We ran r²SCAN on Hg1 Mg1 S2 (No. 33) and found that its mean electron mass is 0.22 m_e.
When a (110)-oriented In1 Mg3 Pd2 surface (No. 123) (8.7 Å film) is calculated with vdW-DF3-opt1 (remark: doubtful: it includes the strain energy of another functional's geometry), the surface energy is 1.13 J/m2.
We ran GGA-PBEsol on a Na_Al center in L12 Pt3Al (1 in 8) and found that its substitution energy is 2.70 eV.
When a (010)-oriented Hg1 Mg1 Se2 surface (No. 8) (8.6 Å film) is calculated with r²SCAN, the surface energy is 0.34 J/m2.
We ran GGA-PBEsol on Ca1 Co2 Si2 (No. 139) and found that its volume is 14.5 Å³/atom.
We ran PET-OMat-S (machine-learned potential) on Sc2Au4ZnGa (R-3m) (remark: without LO-TO splitting) and found that its top optical phonon is 211 cm-1.
We ran BEEF-vdW on a neutral Li interstitial in NaLaTi2O6 (Pmn21) (40-atom cell) (remark: doubtful) and found that its net spin moment of the cell is 0.355 μB and its largest spin moment on one atom is 0.057 μB.
We ran PET-MAD-S 1.6 (machine-learned potential) on a (010)-oriented Ba2 Ga2 Pd1 surface (No. 12) (8.6 Å film) and found that its surface energy is 0.66 J/m2.
When a (100)-oriented Cr3 O8 Zn2 surface (No. 12) (4.7 Å film) is calculated with HSE06, the ionization energy is 6.64 eV.
We ran r²SCAN on In2GaPAs2 (Pm) and found that its density is 5.197 g/cm³, its mean distance to the nearest neighbour is 2.496 Å, its lattice constant a is 7.223 Å, its lattice constant b is 4.166 Å, its lattice constant c is 10.20 Å and its β of the conventional cell is 90.24 °.
We ran GGA-PBEsol on a Zn_Co center (next to 11 Co and 1 Ga) in Co8 Ga1 (No. 139) (12.5% Zn) and found that its lattice constant a is 7.509 Å, its lattice constant c is 3.483 Å, its mean distance from the doped site to its 12 nearest neighbours is 2.508 Å and its change in volume per atom is 2.360 %.
When Zr4PdAg (P4/mmm) is calculated with GGA-PBEsol, the elastic constant C33 is 143.8 GPa, the elastic constant C44 is 71.38 GPa, the Poisson's ratio (Hill average) is 0.329, the longitudinal speed of sound in a polycrystal is 4.839 km/s, the transverse speed of sound in a polycrystal is 2.444 km/s and the elastic Debye temperature is 300.5 K.
We ran r²SCAN+SOC on Mo1 Nb1 W2 (No. 71) and found that its energy of formation is -0.07 eV/atom.
When a Ga_B center in B1 Cu1 Hg2 Se4 (No. 82) (1 in 5) is calculated with PBEsol+D3(BJ) (remark: doubtful: it includes the strain energy of another functional's geometry), the substitution energy is -1.07 eV.
We ran optB86b-vdW on a (101)-oriented Br4 Cl2 Rb2 Tc1 surface (No. 139) (17.5 Å film) and found that its work function is 5.28 eV.
When the (110) surface of ScHfIrCo (F-43m) (4.5 Å film) is calculated with HSE06, the computed band gap is 0.00 eV.